Simulation summary

## trigonal CsRb3WSeO6 (space group P3)
DFT (PBE) results
directionally averaged hole effective mass (harmonic mean): 1.776 mₑ

## orthorhombic WMoS4 (space group Pmmn)
r2SCAN+D3(BJ) results
directionally averaged hole effective mass (harmonic mean): 0.694 mₑ

## anti-litharge CuI
PBE+D3(BJ) results
directionally averaged hole effective mass (harmonic mean): 0.486 mₑ
experiment: CuI (γ, F-43m): hole mass 1.4 m_e

## In2Al3P3As2 (space group R3m)
DFT (PBEsol) results
directionally averaged hole effective mass (harmonic mean): 0.231 mₑ
Hill shear modulus: 36.80 GPa
polycrystalline Young's modulus (Hill): 94.40 GPa
elastic stiffness c11: 129.2 GPa
elastic stiffness c12: 48.06 GPa